Simulation summary

Ge on In's site near the interface of amorphous HfO2 on amorphous In2O3, 3.1 Å into the amorphous In2O3 from interface 1; HISS (remark: one site in one model; shallow levels aren't counted; includes a wider rearrangement of the stack); stable charge state q at EF = EV (amorphous In2O3) 3 e; stable charge q with the Fermi energy at the amorphous In2O3 conduction-band edge 1 e